First-principles data

Ti2V3Tc4 (P-3m1) | r²SCAN | mean formation energy of a set of vacancies 3.12 eV
scandium monosilicide (ScSi) (I4_1/amd) | r²SCAN | mean formation energy of a set of vacancies 1.87 eV
YZrGe2 (P2_1/m) | r²SCAN | mean formation energy of a set of vacancies 1.94 eV
Zr3Ti2ZnSb3 (P63/mcm) | r2SCAN+rVV10 | mean formation energy of a set of vacancies 1.82 eV
ScZrFeAl3 (R3m) | r²SCAN | mean formation energy of a set of vacancies 2.07 eV
ScCuSi (Pnma) | r²SCAN | mean formation energy of a set of vacancies 1.86 eV
BaZnSi (P-6m2) | GGA-PBEsol | mean formation energy of a set of vacancies 1.69 eV
NbCoSi (P-62m) | r²SCAN | mean formation energy of a set of vacancies 1.90 eV
Re7NiSi8 (R3) | r²SCAN | mean formation energy of a set of vacancies 1.12 eV
La2CuGa3 (P6/mmm) | r²SCAN | mean formation energy of a set of vacancies 1.82 eV
CaLaAlSi (Amm2) | GGA-PBEsol | mean formation energy of a set of vacancies 1.89 eV
HfNb4Si2Sb (C2/m) | r²SCAN | mean formation energy of a set of vacancies 2.03 eV
Zr5ZnSn3 (Pnma) | r²SCAN | mean formation energy of a set of vacancies 1.99 eV
Fe5Co3 (Im-3m) | r²SCAN | mean formation energy of a set of vacancies 1.93 eV
TiNbCoNiSi2 (Pmc21) | r²SCAN | mean formation energy of a set of vacancies 2.63 eV
Zr8Nb8SnSb7 (P4mm) | r²SCAN | mean formation energy of a set of vacancies 1.80 eV
Zr4Mn3Fe3Ni2 (R-3m) | r²SCAN | mean formation energy of a set of vacancies 2.17 eV
ThNiCu2 (R-3m) | r²SCAN | mean formation energy of a set of vacancies 0.41 eV
WIr2 (Cmcm) | r²SCAN | mean formation energy of a set of vacancies 2.65 eV
LaGa2 (P6/mmm) | r²SCAN | mean formation energy of a set of vacancies 2.14 eV
La2Ir3Al9 (Cmcm) | r²SCAN | mean formation energy of a set of vacancies 2.21 eV